crystal; space group; method; Voigt–Reuss–Hill shear modulus [GPa]; VRH-averaged elastic modulus E [GPa]; C11 [GPa]; C12 [GPa]; C13 [GPa]; C33 [GPa]
CrHI; P63/mmc; SevenNet-0 (machine-learned potential); 21.22; 51.87; 88.79; 71.44; -44.75; 144.7